DFT results

When the Ti2Ge2Nb2N3 (0001) surface (P-3m1) is calculated with r2SCAN, the vacuum work function is 5.48 eV.

We ran r2SCAN on the Ba2Ir5Ga2 (10-11) surface (R-3m) and found that its vacuum work function is 2.72 eV.

We ran r2SCAN on the Mo2PtN (21-30) surface (P63/mmc) and found that its vacuum work function is 4.37 eV.

When the CoCuAl2 (112) surface (Cmme) (non-spin-polarized) is calculated with r2SCAN, the vacuum work function is 4.53 eV.

When the Rh3Sn (110) surface (Pm-3m) is calculated with r2SCAN, the vacuum work function is 4.47 eV.

When the (100) surface plane of tantalum monoxide (TaO) (C2/m) is calculated with r2SCAN, the vacuum work function is 3.50 eV.

When the RbPt2Ge2 (001) surface (Fmmm) is calculated with r2SCAN, the vacuum work function is 1.22 eV.

When the CuAu2 (001) surface (I4/mmm) is calculated with r2SCAN, the vacuum work function is 4.91 eV.

We ran r2SCAN on the BaCuGa (11-24) surface (P63/mmc) and found that its vacuum work function is 2.68 eV.

We ran r2SCAN on the Ti3Ge2N2 (0001) surface (P-3m1) and found that its vacuum work function is 5.50 eV.

We ran r2SCAN on the (031) surface of Sc3WRe5 (Imma) and found that its vacuum work function is 2.95 eV.

When the (11-23) surface of Mg2PtCu3 (R-3m) is calculated with r2SCAN, the vacuum work function is 4.15 eV.

We ran r2SCAN+D3 on the ZrSb3 (001) surface (P21/m) and found that its vacuum work function is 4.08 eV.

When the (212) surface of W2NiRu (P4/mmm) (no spin) is calculated with r2SCAN, the vacuum work function is 4.67 eV.

When the FeIr2Be (110) surface (Fm-3m) is calculated with r2SCAN, the vacuum work function is 5.01 eV.

When the Sc2Mg3Sn3 (30-34) surface (P63/mcm) is calculated with r2SCAN, the vacuum work function is 4.05 eV.